| crystal | space group | system | theory | computed min. direct gap [eV] |
|---|---|---|---|---|
| Bi<sub>2</sub>Si<sub>3</sub>O<sub>9</sub> | P6<sub>3</sub>/m, hexagonal | - | GW (G0W0 from HSE06) | 6.059 |
| ZnAs<sub>2</sub>Te | R3m, rhombohedral | under biaxial strain of +0.5% in the (0001) plane | LC-ωPBE | 4.756 |